* RuIr in P-6m2, -1.2% biaxial strain in the (0001) plane: PBE cell parameter a 2.703 angstrom, cell parameter along the c axis 4.398 angstrom, density 17.50 g/cm^3, average nearest-neighbor distance ⟨dNN⟩ 2.696 angstrom, shortest Ru–neighbor distance in the first coordination shell 2.696 angstrom, longest Ru bond length in the first coordination shell 2.703 angstrom
* ordered Ga₀.₅Al₀.₅N in Pm: PBEsol cell parameter a 5.067 angstrom, length of lattice vector b 2.925 angstrom, cell parameter along the c axis 7.168 angstrom, density 5.848 g/cm^3, average nearest-neighbor distance ⟨dNN⟩ 2.051 angstrom, lattice angle β of the conventional cell 90.00 degrees
* Sr2FeP3 in P21/c: PBE cell parameter a 6.275 angstrom, length of lattice vector b 6.833 angstrom, cell parameter along the c axis 12.56 angstrom, lattice angle β of the conventional cell 91.20 degrees
* ThReB₄ in Cmmm, +2% biaxial strain in the (001) plane: r2SCAN cell parameter a 7.629 angstrom, length of lattice vector b 9.765 angstrom, cell parameter along the c axis 3.695 angstrom, density 11.14 g/cm^3, average nearest-neighbor distance ⟨dNN⟩ 2.047 angstrom, shortest Re–neighbor distance in the first coordination shell 2.325 angstrom
* Zn₂VAsO₇ in C2/m: PBEsol cell parameter a 10.68 angstrom, length of lattice vector b 8.712 angstrom, cell parameter along the c axis 6.217 angstrom, density 4.650 g/cm^3, average nearest-neighbor distance ⟨dNN⟩ 1.779 angstrom, lattice angle β of the conventional cell 114.4 degrees
* Ni2GeSi in Pmc21, -3% biaxial strain in the (001) plane: LDA cell parameter a 3.293 angstrom, length of lattice vector b 5.411 angstrom, cell parameter along the c axis 5.329 angstrom, density 7.628 g/cm^3, average nearest-neighbor distance ⟨dNN⟩ 2.268 angstrom, shortest Ni–neighbor distance in the first coordination shell 2.245 angstrom
* RbScHf₂O₆ in Amm2, at 5 GPa: r2SCAN cell parameter a 8.088 angstrom, length of lattice vector b 5.643 angstrom, cell parameter along the c axis 5.864 angstrom, density 7.240 g/cm^3, average nearest-neighbor distance ⟨dNN⟩ 2.082 angstrom, shortest Hf–neighbor distance in the first coordination shell 2.004 angstrom
* Fe₃Pt₂Co₃ in P-4m2, +0.5% biaxial strain in the (001) plane: PBE cell parameter a 3.695 angstrom, cell parameter along the c axis 7.430 angstrom, density 12.02 g/cm^3, average nearest-neighbor distance ⟨dNN⟩ 2.601 angstrom, shortest Pt–neighbor distance in the first coordination shell 2.594 angstrom, longest Pt bond length in the first coordination shell 2.647 angstrom